Calculated properties

Formula & Method & Remark & Result \\
\hline
the gas-phase ligand exchange ZrF4 + AlH3 → ZrHF3 + AlH2F & PW6B95-D3(BJ)//ωB97X-D3(BJ) & not checked against measurements & enthalpy change of the reaction at 298 K 32.0 kJ mol⁻¹ \\
ligand-exchange pathway from SiBr4 + Al(CH3)2Cl to SiBr3Cl + Al(CH3)2Br in the gas phase & r2SCAN-D4//ωB97X-D3(BJ) & not checked against measurements & enthalpy change of the reaction at 298 K -4.8 kJ mol⁻¹ \\
gas-phase reaction Al(CH3CH(CH2)CH3)2Cp → Al(CH3CH(CH2)CH3)2 + Cp & r2SCAN+rVV10//PBE0-D3(BJ) & not checked against measurements & reaction enthalpy ΔrH at T = 298 K 325.1 kJ mol⁻¹ \\
oxidative addition IrCl(CO)3(g) + NH3(g) → IrH(NH2)Cl(CO)3(g) & PBE0-D3(BJ)//ωB97X-D3(BJ) & the same calculation in ωB97M-V missed its lab check on transition metals' reaction enthalpies & enthalpy change of the reaction at 298 K 63.0 kJ mol⁻¹ \\
gas-phase insertion pathway from CuI + SiH2 to Cu(SiH2I) & CCSD(T)//ωB97X-D3(BJ) & the same calculation in ωB97M-V missed its lab check on transition metals' reaction enthalpies & enthalpy change of the reaction at 298 K -202.7 kJ mol⁻¹ \\
bimolecular gas-phase abstraction step H + SiH3N(CH3)2 → SiH3N(CH2)(CH3) + H2 & PW6B95-D3(BJ)//ωB97X-D3(BJ) & - & enthalpy change of the reaction at 298 K -54.6 kJ mol⁻¹ \\
the gas-phase oxidative addition PtCl2(CO) + HI → PtHCl2I(CO) & ωB97M-V//ωB97X-D3(BJ) & this method missed its lab check on transition metals' reaction enthalpies; a species has a lower, rearranged form & enthalpy change of the reaction at 298 K -33.7 kJ mol⁻¹; Gibbs free energy of reaction at 100 °C and 1 bar 19.1 kJ mol⁻¹; Gibbs free energy of reaction at 200 °C and 1 bar 33.4 kJ mol⁻¹; Gibbs free energy of reaction at 300 °C and 1 bar 47.5 kJ mol⁻¹; Gibbs free energy of reaction at 400 °C and 1 bar 61.5 kJ mol⁻¹ \\
the gas-phase reaction SeH(NEtMe) → SeH(NHMe) + C2H4 & r2SCAN-D4//PBE0-D3(BJ) & not checked against measurements & reaction enthalpy ΔHr at T = 298 K 90.8 kJ mol⁻¹ \\